Calculated properties

* Hf2PdN [Cmcm]: DFT (PBEsol) frequency of the lowest Γ-point optical mode (negative values denote imaginary frequencies) 62.88 cm⁻¹
* WNb2Cr2N5 [Imm2]: MACE-MPA-0 (machine-learned potential) (remark: without LO-TO splitting) highest phonon wavenumber at q = 0 (without LO–TO splitting) 518 cm⁻¹
* Au6Si [P4/mmm]: PET-OMat-S (machine-learned potential) (remark: without LO-TO splitting) highest phonon wavenumber at q = 0 (without LO–TO splitting) 271 cm⁻¹
* Pb5Sn2Se7 [Immm], Immm order with 29% unlike pairs: BLYP (remark: doubtful: it includes the strain energy of another functional's geometry) enthalpy of formation -0.6 eV/atom
* stannite Cu2HgSnSe4 [I-42m], -1% biaxial strain in the (001) plane: r2SCAN meta-GGA reflectance (589 nm) 28.97 %, 589 nm refractive index 2.844, k at 589 nm 1.113, 193 nm refractive index 2.008, k at 193 nm 1.725
* ordered Mg0.875Zn0.125 [P-6m2], -0.5% uniaxial strain parallel to [1-100]: DFT (PBEsol) cell volume per atom 21 A^3/atom
* Gd2Si2O7 [C2/m]: DFT (PBEsol) bulk modulus B_0 137 GPa
* Ta7Mo [I4/mmm]: PET-OMat-S (machine-learned potential) enthalpy of formation 0.0 eV/atom
* Ga8P4As3Sb [P3m1], +2% uniaxial strain parallel to [11-20]: DFT (PBEsol) calculated electronic band gap 0.0 eV
* C16H10ZnN4O2 [P-1], at 2 gigapascals: r2SCAN meta-GGA (remark: doubtful) effective mass of electrons 5.61 m_0
* RuPdAs [F-43m]: MS1 density of states within about 0.2 eV of the Fermi energy 0.401 states/eV per atom, mean Fermi speed 7.208 10⁵ m/s
* La3O [P6_322]: SevenNet-l3i5 (machine-learned potential) cell volume per atom 28 A^3/atom